Calculated properties

compound  case  method  remark  mean bond length of F bound to 3 cations (inside the film) [Å]  mean Bader charge of F bound to 3 cations (inside the film) [e]
unsupported (111) nanosheet comprising 5 cationic layers of m-HfO2 (P21/c)  surface oxygen replaced by fluorine (2 F per O), 4 O exchanged per side per 49 Å²  r2SCAN+rVV10  not checked against measurements  2.26  -0.79
a free-standing (-111) film of 5 cation layers cut from monoclinic (P21/c) ZrO2  with 4 × (O replaced by 2 F) on each face per 44 Å² cell  r2SCAN+rVV10  not checked against measurements  2.31  -0.80